Relaxed structures from a DFT study of one Kr atom in amorphous GeSe2

They can include metastable forms, forms that only their symmetry keeps from distorting, and reference structures, such as a clean host or a free molecule. Many lattices were held, and may come from another functional. Learned potentials proposed many of the starting structures, and made any amorphous part.

A cell of the film with one added Kr (34 Ge, 1 Kr and 68 Se atoms), relaxed in r2SCAN+rVV10:
103
Lattice="14.85 -0.4396 0.6758 -0.4417 14.331 0.0771 0.707 0.0677 14.2996" pbc="T T T"
Se 12.499 0.204 0.718
Se 13.399 6.001 0.84
Se 2.893 3.992 0.904
Se 6.66 3.222 0.985
Se 0.227 9.77 0.966
Ge 4.399 2.095 1.421
Ge 12.964 8.255 1.414
Se 10.201 3.309 1.601
Se 8.515 9.612 2.114
Ge 12.221 4.443 2.255
Se 2.933 12.965 2.359
Se 14.192 3.178 2.563
Se 6.306 6.843 2.603
Ge 13.179 1.074 2.837
Ge 8.776 7.16 2.767
Ge 6.25 4.539 2.935
Ge 5.188 11.931 2.939
Se 3.128 8.492 2.954
Se 9.782 0.001 3.105
Ge 0.803 8.924 3.095
Se 11.713 8.693 3.37
Se 1.648 1.771 3.624
Se 6.206 -0.099 3.71
Se 14.931 -0.323 3.756
Se 4.025 4.176 3.783
Se 11.418 1.087 4.436
Se 7.881 3.645 4.407
Se 11.319 4.97 4.407
Se 14.778 6.399 4.497
Ge 12.51 6.958 4.764
Se 0.401 10.539 4.794
Ge 7.797 13.836 4.911
Kr 11.646 11.777 5.091
Se 3.264 7.897 5.223
Se 3.914 11.852 5.338
Se 8.288 7.507 5.495
Se 7.901 11.509 5.495
Ge 1.103 2.166 5.946
Ge 2.425 10.019 5.928
Ge 4.383 3.706 6.076
Ge 7.711 5.24 6.122
Se 9.002 0.82 6.682
Ge 5.902 11.411 6.716
Se 1.747 0.035 6.807
Se 5.185 1.653 6.753
Se 13.628 2.299 6.798
Se 2.143 4.089 6.867
Se 12.104 7.814 6.943
Se 5.613 5.442 7.197
Ge 9.858 7.193 7.306
Se 5.753 9.142 7.31
Se 9.477 4.871 7.667
Se 0.327 7.214 8.224
Se 2.083 10.709 8.158
Se 5.492 13.109 8.286
Se 12.566 13.129 8.253
Ge 7.916 0.012 8.643
Ge 13.19 1.074 8.788
Ge 5.095 2.687 9.044
Ge 1.53 0.37 9.122
Ge 0.306 9.432 9.148
Se 9.268 8.527 9.189
Se 3.903 7.079 9.553
Ge 5.726 8.623 9.641
Se 11.183 1.919 9.702
Se 12.895 9.832 9.754
Se 7.234 1.81 9.975
Se 3.737 0.473 10.079
Se 7.576 7.159 10.059
Se 0.576 5.936 10.178
Se 8.738 12.894 10.151
Ge 13.163 12.131 10.289
Se 14.859 1.627 10.41
Se 0.534 12.755 10.407
Se 5.782 10.73 10.633
Ge 10.675 0.051 11.132
Ge 2.217 7.39 11.156
Se 12.037 6.958 11.362
Se 1.009 9.391 11.407
Se 2.383 3.526 11.627
Se 9.132 4.213 11.908
Se 5.884 4.55 11.877
Se 11.916 12.98 12.111
Ge 3.221 1.417 12.254
Se 9.394 9.74 12.425
Ge 11.129 5.153 12.629
Se 12.893 3.529 12.794
Ge 3.874 4.786 13.024
Ge 5.467 10.634 12.992
Se 3.301 11.592 12.964
Ge 11.149 8.309 13.106
Se 9.835 0.83 13.237
Se 5.353 0.931 13.328
Se 2.858 6.928 13.358
Ge 7.595 5.356 13.506
Se 1.875 0.228 13.782
Se 6.01 8.585 14.062
Se 12.724 9.776 14.099
Se 7.071 12.031 14.078
Ge 11.736 1.971 14.172
Ge 8.059 9.831 14.413
Ge 3.49 13.45 14.395
Se 10.562 6.523 14.558

A cell of the film with one added Kr (34 Ge, 1 Kr and 68 Se atoms), relaxed in r2SCAN+rVV10:
103
Lattice="14.85 -0.4396 0.6758 -0.4417 14.331 0.0771 0.707 0.0677 14.2996" pbc="T T T"
Se 2.83 3.973 0.852
Se 6.675 3.294 0.955
Se 13.383 6.134 0.97
Se 0.191 9.843 0.983
Ge 4.416 2.145 1.343
Se 10.279 3.35 1.543
Ge 12.895 8.403 1.479
Se 8.46 9.693 2.166
Ge 12.19 4.585 2.344
Se 3.448 13.236 2.413
Ge 13.058 1.143 2.587
Se 6.195 6.869 2.614
Ge 8.662 7.232 2.819
Ge 5.516 11.776 2.768
Se 14.064 3.258 2.91
Ge 6.187 4.556 2.917
Se 3.042 8.461 2.954
Ge 0.755 9.034 3.129
Se 10.786 0.871 3.294
Se 11.66 8.944 3.428
Se 1.461 1.547 3.507
Se 14.586 -0.391 3.646
Se 3.952 4.098 3.702
Se 6.637 13.864 3.704
Se 10.55 12.917 4.119
Se 7.804 3.685 4.413
Se 11.142 5.198 4.402
Se 14.64 6.586 4.657
Se 0.51 10.774 4.727
Ge 12.366 7.168 4.812
Ge 8.413 13.216 5.117
Se 3.208 7.988 5.249
Se 4.206 11.813 5.262
Se 8.009 7.578 5.48
Ge 0.958 1.975 5.832
Ge 2.507 10.192 5.876
Ge 4.262 3.577 5.993
Ge 7.505 5.291 6.1
Se 8.164 11.062 6.059
Se 5.185 1.565 6.646
Se 13.463 1.958 6.594
Se 9.278 0.586 6.689
Se 1.988 3.93 6.709
Se 1.28 14.243 6.836
Ge 5.971 11.266 6.861
Se 11.832 8.036 6.953
Se 5.366 5.409 7.098
Ge 9.609 7.315 7.283
Se 5.426 9.068 7.498
Se 9.244 4.994 7.677
Se 0.624 7.392 8.146
Se 2.132 10.958 8.086
Se 12.507 12.968 8.253
Se 5.575 13.092 8.29
Ge 8.036 -0.049 8.61
Ge 13.12 0.93 8.703
Kr 12.586 4.799 8.718
Ge 5.116 2.596 8.94
Ge 1.515 0.336 9.067
Ge 0.475 9.573 9.109
Se 9.099 8.663 9.18
Se 11.168 1.783 9.737
Se 7.312 1.842 9.805
Se 3.959 6.92 9.757
Ge 5.666 8.573 9.813
Se 13.013 9.777 9.757
Se 3.714 0.419 10.066
Se 0.507 6.095 10.104
Se 7.574 7.209 10.207
Se 14.817 1.599 10.261
Ge 13.151 12.072 10.314
Se 8.654 12.84 10.288
Se 0.511 12.79 10.453
Se 5.599 10.73 10.699
Ge 10.677 -0.049 11.187
Ge 2.182 7.415 11.194
Se 11.911 7.134 11.338
Se 1.218 9.541 11.359
Se 2.359 3.507 11.552
Se 9.081 4.257 11.925
Se 5.852 4.535 11.885
Ge 3.241 1.429 12.232
Se 11.932 12.9 12.155
Se 9.357 9.854 12.47
Se 12.848 3.772 12.637
Ge 11.035 5.31 12.584
Ge 3.809 4.786 12.982
Ge 11.11 8.428 13.149
Ge 5.43 10.678 13.063
Se 5.432 1.012 13.21
Se 3.283 11.639 13.18
Se 9.923 0.879 13.265
Se 2.756 6.895 13.399
Ge 7.528 5.416 13.494
Se 2.022 0.298 13.924
Ge 11.85 2.117 14.004
Se 5.994 8.631 14.109
Se 12.715 9.882 14.103
Se 7.063 12.092 14.127
Ge 8.039 9.882 14.447
Ge 3.685 13.561 14.461
Se 13.673 0.692 14.556
Se 10.516 6.623 14.573

A cell of the film with one added Kr (34 Ge, 1 Kr and 68 Se atoms), relaxed in r2SCAN+rVV10:
103
Lattice="14.85 -0.4396 0.6758 -0.4417 14.331 0.0771 0.707 0.0677 14.2996" pbc="T T T"
Se 12.512 0.263 0.642
Se 2.89 3.986 0.887
Se 13.371 6.027 0.89
Se 6.659 3.238 0.957
Se 0.189 9.763 1.049
Ge 4.406 2.099 1.407
Ge 12.92 8.259 1.52
Se 10.2 3.323 1.579
Se 8.537 9.594 2.135
Ge 12.216 4.43 2.269
Se 2.931 12.967 2.359
Se 14.196 3.178 2.526
Se 6.319 6.845 2.609
Ge 13.185 1.073 2.796
Ge 8.791 7.134 2.777
Ge 6.252 4.54 2.919
Ge 5.193 11.948 2.935
Se 3.125 8.48 2.978
Se 9.671 0.177 3.096
Kr 11.936 11.924 3.134
Ge 0.799 8.888 3.155
Se 11.695 8.591 3.525
Se 1.67 1.81 3.592
Se 14.965 -0.294 3.726
Se 6.174 -0.074 3.709
Se 4.025 4.182 3.765
Se 11.449 1.009 4.433
Se 7.866 3.627 4.397
Se 11.328 4.863 4.447
Se 14.814 6.335 4.54
Ge 12.536 6.828 4.846
Se 0.408 10.491 4.865
Ge 7.766 13.893 4.917
Se 3.315 7.894 5.245
Se 3.934 11.852 5.341
Se 8.328 7.47 5.514
Se 7.931 11.564 5.481
Ge 1.11 2.176 5.91
Ge 2.467 10.011 5.953
Ge 4.372 3.718 6.062
Ge 7.694 5.216 6.12
Se 8.977 0.874 6.686
Se 5.174 1.668 6.748
Se 13.63 2.294 6.735
Ge 5.936 11.431 6.713
Se 1.754 0.042 6.77
Se 2.132 4.096 6.851
Se 12.14 7.633 7.043
Se 5.593 5.458 7.179
Ge 9.861 7.111 7.348
Se 5.839 9.163 7.314
Se 9.425 4.799 7.691
Se 0.378 7.231 8.208
Se 2.136 10.713 8.18
Se 12.557 13.114 8.175
Se 5.496 13.123 8.279
Ge 7.908 0.041 8.647
Ge 13.186 1.061 8.716
Ge 5.073 2.7 9.039
Ge 1.533 0.38 9.083
Ge 0.336 9.447 9.141
Se 9.289 8.467 9.221
Se 3.902 7.128 9.548
Ge 5.74 8.652 9.647
Se 11.197 1.925 9.654
Se 12.92 9.834 9.719
Se 7.213 1.831 9.982
Se 3.734 0.476 10.058
Se 7.554 7.15 10.081
Se 8.738 12.917 10.138
Se 0.595 5.947 10.161
Ge 13.161 12.14 10.224
Se 14.843 1.626 10.349
Se 0.525 12.768 10.363
Se 5.828 10.756 10.647
Ge 10.686 0.072 11.1
Ge 2.217 7.407 11.159
Se 12.075 7.016 11.392
Se 0.991 9.399 11.413
Se 2.363 3.511 11.624
Se 9.134 4.265 11.86
Se 5.87 4.546 11.853
Se 11.932 12.996 12.057
Ge 3.21 1.402 12.242
Se 9.411 9.774 12.445
Ge 11.125 5.2 12.606
Se 12.893 3.589 12.755
Ge 3.863 4.778 13.005
Ge 5.486 10.639 13.001
Se 3.307 11.565 12.979
Ge 11.157 8.34 13.139
Se 9.846 0.881 13.189
Se 5.343 0.918 13.315
Se 2.856 6.921 13.354
Ge 7.582 5.379 13.469
Se 1.867 0.202 13.765
Ge 11.747 2.024 14.123
Se 6.032 8.589 14.067
Se 7.079 12.038 14.107
Se 12.706 9.789 14.196
Ge 8.076 9.838 14.434
Ge 3.486 13.439 14.392
Se 10.537 6.535 14.551

A cell of the film with one added Kr (34 Ge, 1 Kr and 68 Se atoms), relaxed in r2SCAN+rVV10:
103
Lattice="14.85 -0.4396 0.6758 -0.4417 14.331 0.0771 0.707 0.0677 14.2996" pbc="T T T"
Se 2.903 4.06 0.873
Se 6.682 3.212 0.956
Se 13.389 6.152 0.951
Se 0.157 9.87 0.969
Kr 9.654 12.552 1.122
Ge 4.389 2.13 1.328
Se 10.299 3.353 1.546
Ge 12.872 8.406 1.478
Se 8.423 9.495 2.168
Ge 12.229 4.579 2.323
Se 3.491 13.214 2.418
Ge 13.09 1.178 2.603
Se 6.189 6.774 2.634
Se 14.143 3.28 2.804
Ge 8.651 7.058 2.807
Ge 5.549 11.751 2.823
Ge 6.198 4.467 2.928
Se 3.059 8.488 2.892
Ge 0.769 9.047 3.095
Se 11.634 8.904 3.441
Se 10.888 1.034 3.519
Se 1.499 1.589 3.526
Se 14.619 -0.35 3.672
Se 3.973 4.023 3.736
Se 6.716 13.862 3.676
Se 7.841 3.612 4.412
Se 11.221 5.131 4.413
Se 14.68 6.592 4.628
Se 10.729 13.186 4.593
Se 0.539 10.782 4.701
Ge 12.397 7.132 4.808
Se 3.251 7.998 5.182
Ge 8.423 13.304 5.208
Se 4.217 11.838 5.288
Se 8.087 7.509 5.47
Ge 0.991 2.057 5.848
Ge 2.525 10.178 5.854
Ge 4.306 3.567 6.034
Ge 7.594 5.222 6.105
Se 8.185 11.131 6.114
Se 13.519 2.162 6.637
Se 5.183 1.551 6.724
Se 9.065 0.731 6.763
Se 2.05 3.978 6.757
Se 1.265 14.298 6.833
Ge 5.978 11.287 6.894
Se 11.908 7.924 6.987
Se 5.459 5.389 7.103
Ge 9.667 7.257 7.295
Se 5.476 9.057 7.441
Se 9.345 4.931 7.682
Se 0.412 7.333 8.101
Se 2.115 10.868 8.081
Se 12.487 13.075 8.185
Se 5.509 13.05 8.384
Ge 7.922 -0.006 8.687
Ge 13.134 1.03 8.677
Ge 5.057 2.626 8.997
Ge 1.5 0.361 9.069
Ge 0.369 9.538 9.055
Se 9.086 8.606 9.17
Se 3.859 6.91 9.622
Se 11.187 1.916 9.669
Se 12.93 9.846 9.704
Ge 5.627 8.507 9.755
Se 7.219 1.851 9.935
Se 3.693 0.433 10.077
Se 0.435 6.029 10.054
Se 7.544 7.15 10.174
Ge 13.127 12.145 10.236
Se 14.814 1.622 10.283
Se 8.676 12.91 10.275
Se 0.485 12.784 10.4
Se 5.548 10.645 10.695
Ge 10.682 0.077 11.119
Ge 2.116 7.378 11.111
Se 11.949 7.119 11.293
Se 1.106 9.483 11.306
Se 2.338 3.494 11.62
Se 9.079 4.327 11.858
Se 5.851 4.605 11.858
Se 11.924 12.999 12.078
Ge 3.235 1.411 12.257
Se 9.34 9.823 12.461
Se 12.881 3.78 12.638
Ge 11.061 5.311 12.551
Ge 3.816 4.813 12.978
Ge 11.12 8.414 13.096
Ge 5.389 10.577 13.061
Se 5.431 0.981 13.206
Se 9.89 1.043 13.153
Se 3.264 11.6 13.183
Se 2.724 6.916 13.321
Ge 7.545 5.388 13.51
Se 2.032 0.277 13.956
Ge 11.854 2.14 13.993
Se 5.968 8.512 14.073
Se 12.712 9.868 14.077
Se 7.027 11.967 14.133
Ge 8.011 9.757 14.438
Se 10.539 6.616 14.532
Ge 3.697 13.52 14.466
Se 13.63 0.669 14.585

A cell of the film with one added Kr (34 Ge, 1 Kr and 68 Se atoms), relaxed in r2SCAN+rVV10:
103
Lattice="14.85 -0.4396 0.6758 -0.4417 14.331 0.0771 0.707 0.0677 14.2996" pbc="T T T"
Se 2.816 4.178 0.948
Se 13.342 6.116 0.863
Se 0.248 9.787 0.924
Se 6.575 3.232 1.054
Ge 4.241 2.2 1.382
Ge 12.929 8.391 1.396
Se 10.219 3.329 1.515
Se 8.432 9.786 2.136
Se 3.537 13.167 2.182
Ge 12.126 4.605 2.263
Ge 5.718 11.865 2.517
Ge 13.028 1.195 2.638
Se 6.215 6.868 2.647
Ge 8.681 7.31 2.79
Se 14.007 3.325 2.884
Ge 6.178 4.556 2.993
Se 3.017 8.017 3.028
Ge 0.804 8.895 3.046
Se 10.762 0.893 3.332
Se 11.668 8.987 3.322
Se 1.382 1.774 3.684
Se 6.755 13.83 3.718
Se 14.559 -0.23 3.84
Se 3.946 4.152 3.825
Se 10.632 12.955 4.165
Se 11.03 5.25 4.282
Se 7.792 3.627 4.455
Se 14.528 6.527 4.56
Se 0.793 10.693 4.585
Ge 12.293 7.19 4.719
Se 4.888 10.497 4.8
Ge 8.492 13.152 5.166
Se 2.865 7.537 5.33
Kr 3.351 13.461 5.256
Se 8.07 7.545 5.473
Ge 2.685 9.885 5.789
Ge 0.848 2.279 5.999
Ge 4.268 3.692 6.125
Ge 7.607 5.254 6.133
Se 8.451 11.022 6.224
Se 9.215 0.573 6.712
Se 5.19 1.695 6.802
Ge 6.172 11.009 6.8
Se 13.387 2.402 6.881
Se 2.033 4.127 6.915
Se 11.873 8.011 6.902
Se 1.405 0.191 6.961
Se 5.519 5.42 7.229
Ge 9.658 7.315 7.288
Se 5.521 8.88 7.52
Se 9.399 4.98 7.664
Se 2.268 10.868 7.93
Se 0.48 7.347 8.104
Se 5.522 12.917 8.052
Se 12.37 13.173 8.249
Ge 7.929 -0.172 8.56
Ge 13.016 1.113 8.843
Ge 0.498 9.6 8.951
Ge 5.161 2.705 9.072
Se 9.068 8.632 9.184
Ge 1.364 0.536 9.259
Se 13.033 9.844 9.603
Se 3.878 6.822 9.705
Se 10.992 1.872 9.783
Ge 5.703 8.365 9.822
Se 7.229 1.639 9.893
Se 3.618 0.571 10.101
Se 0.382 6.159 10.128
Ge 13.102 12.136 10.222
Se 8.622 12.773 10.239
Se 7.667 7.085 10.27
Se 0.471 12.801 10.362
Se 14.618 1.705 10.549
Se 5.643 10.565 10.596
Ge 2.137 7.452 11.132
Ge 10.578 -0.044 11.165
Se 1.252 9.619 11.2
Se 11.809 7.046 11.256
Se 2.261 3.64 11.665
Se 8.994 4.166 12.036
Se 5.804 4.649 11.954
Se 11.883 12.926 12.087
Ge 3.186 1.567 12.266
Se 9.376 9.845 12.423
Se 12.781 3.743 12.647
Ge 10.956 5.266 12.589
Ge 5.454 10.703 12.944
Se 3.342 11.757 12.901
Ge 3.755 4.921 13.049
Ge 11.115 8.393 13.079
Se 5.39 1.211 13.205
Se 9.887 0.792 13.31
Se 2.708 7.047 13.365
Ge 7.493 5.372 13.624
Se 2.03 0.332 13.921
Se 7.124 12.141 13.923
Ge 11.811 2.062 14.016
Se 12.763 9.838 13.981
Se 5.969 8.72 14.138
Ge 3.732 13.605 14.28
Ge 8.053 9.929 14.389
Se 10.491 6.639 14.549
Se 13.651 0.668 14.613

A cell of the film with one added Kr (34 Ge, 1 Kr and 68 Se atoms), relaxed in r2SCAN+rVV10:
103
Lattice="14.85 -0.4396 0.6758 -0.4417 14.331 0.0771 0.707 0.0677 14.2996" pbc="T T T"
Se 2.886 4.543 0.886
Se 13.274 6.033 0.934
Se 6.585 3.344 0.959
Ge 4.188 2.475 1.225
Se 0.153 9.627 1.17
Se 10.232 3.191 1.576
Ge 12.848 8.258 1.607
Se 4.512 14.025 2.145
Se 8.568 9.624 2.186
Ge 12.147 4.454 2.317
Ge 13.061 1.109 2.604
Ge 5.802 11.898 2.593
Se 14.103 3.207 2.703
Se 6.27 6.906 2.69
Kr 1.728 12.206 2.758
Ge 6.192 4.595 2.943
Ge 8.748 7.167 2.877
Se 3.016 8.357 3.033
Ge 0.703 8.717 3.297
Se 10.888 0.918 3.54
Se 7.168 13.813 3.453
Se 1.463 1.621 3.563
Se 11.69 8.717 3.635
Se 3.946 4.161 3.71
Se 14.568 -0.323 3.771
Se 7.764 3.603 4.415
Se 11.127 4.943 4.419
Se 14.646 6.189 4.616
Se 10.874 13.073 4.597
Ge 12.405 6.849 4.917
Se 0.341 10.176 5.156
Se 4.181 11.741 5.186
Ge 8.588 13.188 5.237
Se 3.411 7.905 5.298
Se 8.138 7.473 5.556
Ge 0.931 2.107 5.874
Ge 4.243 3.613 5.998
Ge 2.584 10.062 5.966
Ge 7.562 5.189 6.134
Se 8.159 11.078 6.172
Se 5.105 1.575 6.647
Se 9.104 0.676 6.728
Se 13.455 2.218 6.684
Se 2.003 4.036 6.749
Se 1.636 0.012 6.777
Ge 5.911 11.32 6.829
Se 5.421 5.393 7.11
Se 11.994 7.588 7.129
Ge 9.693 7.122 7.385
Se 5.526 9.098 7.491
Se 9.247 4.817 7.759
Se 0.462 7.483 8.002
Se 2.144 10.976 8.11
Se 12.423 13.117 8.211
Se 5.448 13.103 8.295
Ge 7.895 -0.016 8.632
Ge 13.068 1.067 8.719
Ge 5.035 2.655 8.924
Ge 0.361 9.656 9.013
Ge 1.435 0.413 9.084
Se 9.169 8.527 9.235
Se 3.854 7.04 9.597
Se 11.105 1.904 9.736
Se 12.901 9.872 9.653
Se 7.231 1.91 9.79
Ge 5.635 8.617 9.814
Se 0.461 6.126 9.929
Se 3.619 0.518 10.104
Se 7.51 7.195 10.236
Ge 13.07 12.157 10.248
Se 14.754 1.672 10.315
Se 8.573 12.898 10.279
Se 0.43 12.832 10.41
Se 5.463 10.751 10.774
Ge 2.071 7.521 11.027
Ge 10.603 0.028 11.143
Se 1.034 9.595 11.28
Se 12.021 7.008 11.399
Se 2.235 3.675 11.64
Se 5.783 4.726 11.81
Se 9.032 4.262 11.903
Se 11.834 12.937 12.098
Ge 3.196 1.615 12.228
Se 9.447 9.725 12.455
Ge 11.027 5.211 12.61
Se 12.833 3.66 12.713
Ge 3.752 5.032 12.926
Se 5.449 1.409 13.03
Se 9.849 0.873 13.248
Se 2.685 7.133 13.235
Ge 11.175 8.306 13.181
Ge 5.52 10.712 13.153
Ge 7.5 5.469 13.479
Se 3.456 11.819 13.473
Se 2.184 0.47 14.047
Ge 11.817 1.982 14.038
Se 7.306 12.031 14.104
Se 6.05 8.637 14.166
Se 12.695 9.776 14.249
Ge 8.163 9.785 14.448
Ge 3.995 13.915 14.435
Se 13.553 0.46 14.631
Se 10.465 6.524 14.581

A cell of the film with one added Kr (34 Ge, 1 Kr and 68 Se atoms), relaxed in r2SCAN+rVV10:
103
Lattice="14.4029 -0.4137 -0.1666 -0.4284 14.7986 0.2895 -0.1702 0.2859 14.8278" pbc="T T T"
Ge 5.538 6.896 0.288
Se 5.42 4.51 0.546
Se 8.92 5.444 0.494
Se 9.089 12.714 0.828
Se 9.658 1.914 1.004
Se 0.7 12.682 0.95
Se 5.684 11.423 1.106
Ge 6.913 13.419 1.351
Se 12.728 5.062 1.496
Ge 3.419 8.218 2.007
Se 13.53 8.92 2.17
Se 5.689 7.771 2.519
Se 0.696 1.45 2.607
Se 1.854 6.597 2.718
Ge 5.088 4.346 2.898
Ge 12.524 6.913 2.961
Se 2.567 10.161 2.999
Se 11.635 -0.24 3.097
Se 7.435 -0.083 3.052
Ge 4.457 11.566 3.122
Se 4.56 2.01 3.19
Se 3.41 13.665 3.25
Se 7.175 4.738 3.97
Se 10.402 7.244 4.026
Ge 2.317 2.065 4.152
Ge 3.303 5.482 4.169
Ge 13.831 -0.13 4.299
Se -0.231 12.714 4.338
Se 13.792 6.426 4.928
Se 5.969 11.039 4.876
Ge 10.415 0.03 5.057
Ge 1.888 13.325 5.099
Se 11.379 3.476 5.24
Ge 6.699 13.264 5.212
Se 9.34 2.2 5.273
Ge 6.368 1.779 5.377
Se 1.882 4.047 5.356
Se 4.373 6.847 5.772
Ge 11.886 7.455 5.899
Se 2.3 0.599 6.006
Se 12.081 9.821 6.03
Se 8.876 12.839 6.028
Ge 6.132 5.228 6.066
Se 1.591 9.98 6.702
Se 5.294 14.43 6.71
Se 12.159 0.338 6.813
Se 2.8 11.971 6.868
Se 5.377 3.224 7.075
Se 7.925 6.346 7.144
Ge 11.752 4.155 7.514
Ge 13.906 10.17 7.543
Se 13.97 3.434 7.924
Se 11.45 6.478 8.004
Se 1.679 6.779 8.206
Se 5.087 9.002 8.185
Se -0.191 12.896 8.245
Ge 12.033 13.137 8.621
Se 10.441 11.439 8.676
Ge 10.794 0.97 8.778
Se 8.624 0.077 8.918
Ge 6.742 7.406 8.898
Se 10.278 3.244 9.131
Se 6.658 11.497 9.078
Ge 3.63 7.555 9.376
Se 13.335 9.134 9.6
Ge 8.637 12.614 9.768
Se 2.418 0.236 9.984
Se 5.249 5.924 10.012
Ge 0.567 7.859 10.034
Se 8.568 8.305 10.126
Se 2.45 4.05 10.252
Ge 0.1 4.349 10.366
Se 11.899 14.605 10.481
Se 6.006 0.071 10.876
Ge 7.327 10.173 10.96
Se 2.515 8.678 11.126
Se 13.68 5.913 11.169
Ge 1.859 2.062 11.417
Se 14.011 2.23 11.777
Se 8.661 11.835 12.018
Ge 3.409 14.544 12.117
Se 9.548 0.513 12.337
Se -0.398 13.493 12.347
Se 5.621 9.406 12.412
Se 7.211 3.432 12.505
Ge 7.235 1.043 12.65
Se 11.032 4.3 12.925
Se 3.342 12.279 12.854
Se 3.116 1.43 13.334
Se 7.019 7.715 13.481
Se 11.359 8.029 13.522
Se 0.452 9.836 13.547
Ge 1.1 12.15 13.614
Ge 9.007 3.711 14.043
Ge 12.987 13.069 14.34
Se 11.395 11.326 14.432
Se 3.319 8.226 14.478
Ge 10.191 0.289 14.606
Kr 1.449 4.506 14.607
Ge 11.047 5.968 14.616
Se 12.568 0.394 14.67
Se 6.123 0.685 14.702
Ge 12.852 9.473 14.695

A cell of the film with one added Kr (34 Ge, 1 Kr and 68 Se atoms), relaxed in r2SCAN+rVV10:
103
Lattice="14.4029 -0.4137 -0.1666 -0.4284 14.7986 0.2895 -0.1702 0.2859 14.8278" pbc="T T T"
Se 12.738 0.127 -0.109
Ge 5.488 6.875 0.244
Se 5.328 4.49 0.521
Se 8.886 5.473 0.48
Se 9.099 12.734 0.84
Se 9.659 1.94 1.029
Se 0.681 12.684 0.997
Se 5.68 11.42 1.135
Ge 6.918 13.414 1.381
Se 12.7 5.092 1.492
Kr 8.965 9.165 1.454
Ge 3.379 8.189 1.976
Se 13.433 8.973 2.186
Se 5.652 7.744 2.479
Se 0.703 1.448 2.621
Se 1.844 6.51 2.623
Ge 5.068 4.338 2.883
Ge 12.513 6.924 2.984
Se 2.562 10.116 3.032
Se 11.639 -0.251 3.137
Se 7.451 -0.093 3.085
Se 4.557 1.999 3.202
Ge 4.453 11.536 3.154
Se 3.405 13.637 3.279
Se 7.164 4.736 3.939
Se 10.425 7.186 4.137
Ge 2.32 2.064 4.171
Ge 3.284 5.476 4.151
Ge 13.84 -0.112 4.324
Se -0.233 12.725 4.396
Se 13.853 6.457 4.912
Se 5.983 11.03 4.902
Ge 10.425 0.016 5.104
Ge 1.893 13.33 5.141
Ge 6.708 13.258 5.243
Se 9.355 2.191 5.314
Se 11.399 3.458 5.283
Ge 6.372 1.789 5.378
Se 1.88 4.049 5.367
Se 4.357 6.862 5.735
Ge 11.957 7.448 5.948
Se 2.31 0.611 6.035
Ge 6.126 5.246 6.034
Se 12.106 9.82 6.063
Se 8.882 12.825 6.072
Se 5.309 14.442 6.733
Se 1.606 10.002 6.755
Se 12.169 0.343 6.855
Se 2.818 11.992 6.911
Se 5.382 3.25 7.067
Se 7.921 6.372 7.105
Ge 11.773 4.147 7.555
Ge 13.914 10.195 7.581
Se 13.977 3.39 7.995
Se 11.515 6.471 8.051
Se 5.083 9.022 8.145
Se 1.66 6.79 8.206
Se -0.167 12.915 8.3
Se 10.478 11.465 8.749
Ge 12.064 13.168 8.688
Ge 10.809 0.987 8.823
Ge 6.736 7.423 8.862
Se 8.642 0.087 8.955
Se 6.675 11.506 9.062
Se 10.274 3.257 9.161
Ge 3.622 7.584 9.345
Se 13.322 9.145 9.624
Ge 8.639 12.621 9.8
Se 2.436 0.27 10.031
Se 5.238 5.946 9.972
Ge 0.567 7.881 10.04
Se 8.556 8.306 10.115
Se 12.367 -0.134 10.241
Se 2.479 4.069 10.255
Ge 0.132 4.372 10.418
Se 6.024 0.05 10.912
Ge 7.31 10.17 10.947
Se 2.521 8.73 11.091
Se 13.715 5.94 11.21
Ge 1.907 2.105 11.468
Se 14.088 2.302 11.901
Se 8.614 11.828 12.046
Ge 3.426 14.563 12.16
Se 9.56 0.526 12.363
Se 5.585 9.391 12.37
Se -0.353 13.551 12.388
Se 7.204 3.428 12.523
Ge 7.244 1.043 12.679
Se 11.013 4.326 12.935
Se 3.353 12.303 12.912
Se 3.175 1.473 13.372
Se 6.947 7.655 13.402
Se 11.391 8.032 13.474
Se 0.45 9.861 13.57
Ge 1.106 12.172 13.658
Ge 8.997 3.726 14.062
Se 3.28 8.236 14.444
Se 11.396 11.362 14.369
Ge 12.994 13.099 14.361
Ge 10.192 0.315 14.633
Ge 11.017 6.006 14.613
Se 6.139 0.688 14.737
Ge 12.829 9.498 14.691
